Q: What does DFT (r2SCAN) give for AsSeI (P3m1, no. 156)?
A: The density is 5.16 g/cm³, the energy above competing phases is 52 meV/atom and the cohesive energy is 2.35 eV/atom.

When B2O3 (amorphous) is measured, the density is 1.8 g/cm³ (ambient conditions). When B2O3 (phase not stated) is measured, the cohesive energy is 748.81 kcal/mol (single crystal, 0 K).
Task: estimate the DFT (r2SCAN) result for B2O3 (R3, no. 146).
Answer: density 1.13 g/cm³, energy above competing phases 44 meV/atom and cohesive energy 6.68 eV/atom